{"compound": "amorphous Si3N4 with 4.3 NH2 and 4.3 NH per nm²", "system": "reaction [C4H7O2]* + Hf(NMe2)4 → NMe2* + [C4H7O2]Hf(NMe2)3 (Hf(NMe2)4 = tetrakis(dimethylamido)hafnium) at a full inhibitor layer of butanoic acid (bound by nPrCOOH + NH2* → C4H7O2* + NH3; 4.3 per nm²), 1.16 nm² cell, gas at 10 Pa", "method": "transition-state theory on HSE06-D3(BJ)//r²SCAN+rVV10", "remark": "not checked against measurements; from a constrained structure, not a true saddle; its edge-sharing tetrahedra may be unusually reactive; one patch of a glass that a learned potential made; the final products' energy is unknown; the slab has a lower form; with estimated vibrations", "log₁₀ of the net reaction rate per surface site (s⁻¹) at 150 °C, side reactions ignored": -59.0, "log₁₀ of the net reaction rate per surface site (s⁻¹) at 250 °C, side reactions ignored": -49.0, "log₁₀ of the net reaction rate per surface site (s⁻¹) at 350 °C, side reactions ignored": -42.2}